compound; symmetry; system; functional; remark; substitution energy E_sub [eV]
Rh3Cu; I4/mmm; Li substituting for Cu, 1 in 8; MACE-MPA-0 (machine-learned potential); -; -0.46
MgZrRhCu intermetallic; F4̄3m; substitutional Sc impurity at the Zr site, on 1 of 8 sublattice sites; DFT (r2SCAN); -; -0.23
La₂Pd₄ZnAl₃ intermetallic; C222; substitutional Ge impurity at the Al site (4-fold site), on 1 of 9 sublattice sites; DFT-PBEsol; -; -0.28
CsCl-type RhIn; Pm3̄m; substitutional Nb impurity at the Rh site, on 1 of 16 sublattice sites; TPSS; doubtful: it includes the strain energy of another functional's geometry; 1.75
PtIn2; Fm-3m; Pd substituting for In, 1 in 16; TM; doubtful: it includes the strain energy of another functional's geometry; 0.65
HfZr₃C₂N₂; Pmm2; substitutional Mo impurity at the Zr site (site 3 of 3), on 1 of 12 sublattice sites; vdW-DF-cx; doubtful: it includes the strain energy of another functional's geometry; 2.47
antiperovskite La3InO; Pm-3m; Cd substituting for In, 1 in 8; r2SCAN+SOC; -; 0.84
platinum palladium germanide (PtPdGe₄); R3̄m; substitutional Au impurity at the Pt site, on 1 of 4 sublattice sites; vdW-DF-cx; doubtful: it includes the strain energy of another functional's geometry; 1.17
L12 Ni₃Ge; Pm3̄m; substitutional Pt impurity at the Ge site, on 1 of 8 sublattice sites; DFT (r2SCAN); -; 1.57
A15 V₃Co; -; substitutional W impurity at the vanadium site, on 1 of 24 sublattice sites; SevenNet-0 (machine-learned potential); -; 0.12
Hf2TiSiO8; I-4m2; Bi substituting for Ti, 1 in 4; PET-OMat-S (machine-learned potential); -; 7.78
ordered chalcopyrite ZnSnP₂; -; substitutional Cr impurity at the Sn site, on 1 of 8 sublattice sites; DFT-PBEsol; -; 1.12